An In atom (with a share of the trapped electrons; neighbours O at 2.14, 2.18 and 2.29 Å; nearest metal In at 2.84 Å; 3.81 Å from the defect) at an O vacancy holding one H (charge -1; as H on metal; the missing O was bonded to 1 In, 1 Ga and 2 Zn; nearest metals Zn at 1.6 Å, Zn at 1.9 Å, Ga at 2.2 Å, In at 2.6 Å and Ga at 3.0 Å) in amorphous InGaZnO4 (cooled at 3 K/ps) was studied in r²SCAN ΔSCF (remark: not checked against measurements; a learned potential made the glass; metals trap two of the electrons, and in HSE06 such forms are almost never as stable as charge +1; without the cell's charged background, about 0.2 eV higher per unit of positive charge), where its core-level In 3d binding-energy shift (relative to its element's mean in the defect-free film) equals -0.31 eV.